CsTl2Sc3F12 in R-3m was studied in HSE06 hybrid DFT, where its theoretical smallest valence-to-conduction band separation at the same k-point equals 6.69 eV, its theoretical band gap including spin-orbit coupling equals 6.19 eV and its theoretical smallest same-k valence-to-conduction gap with SOC equals 6.19 eV.